We ran PBE0-D3(BJ)/SMD//B3LYP-D4 on the Ge-H cleavage reaction between the OH⁻ anion and SiGe in aqueous media (cluster model: Ge(SiH3)2(OH)-H) (1 M etchant, 3 more waters treated explicitly, associative channel, distinct from the lowest-lying path found) (remark: this method missed its lab check; ωB97M-V's barriers for Ge and SiGe are far above those from measured etch rates) and found that its Δ‡G at 25 °C (greatest increase from the reactants or any preceding local minimum) is 99.4 kJ mol⁻¹. We ran rev-vdW-DF2//r²SCAN+rVV10 on tricarbonyl(trimethylenemethane)ruthenium adsorbed on a full inhibitor layer of acetic acid (bound by AcOH + OH* → C2H3O2* + H2O; 5.6 per nm²) on OH-covered Cu2O(100) (5.6 bridging OH per nm²), a model for native Cu oxide (surface cell area 1.43 nm²) (remark: not checked against measurements) and found that its energy change on adsorption of the intact molecule (negative if bound) is -0.37 eV. When a Ga atom (neighbours O at 1.84, 1.88, 1.89 and 1.98 Å; nearest metal Ga at 2.89 Å; 1.8 Å from the defect) at an O vacancy (charge +1; the missing O was bonded to 3 Ga; nearest metals Ga at 1.8 Å, Ga at 1.9 Å, Ga at 2.5 Å, Zn at 3.1 Å and Ga at 3.4 Å) in amorphous Ga-Zn oxide (Ga:Zn = 5:1) is calculated with LAK on r²SCAN geometries (remark: not checked against measurements; a learned potential made the glass; the isotropic part lacks core polarization; this form is never the stable one in HSE06), the a_iso for ⁶⁹Ga is 505 MHz, the smallest-magnitude principal value of the ⁶⁹Ga hyperfine tensor is 479 MHz, the gallium-69 principal hyperfine parameter A of intermediate magnitude is 482 MHz and the principal value of A(⁶⁹Ga) with the largest magnitude is 553 MHz. When the gas-phase dissociative ionization e⁻ + GeH2Et → GeHEt + H⁺ + 2 e⁻ is calculated with PBE0-D3(BJ)//ωB97X-D3(BJ) (remark: not checked against measurements), the thermodynamic threshold energy at 0 K is 16.03 eV.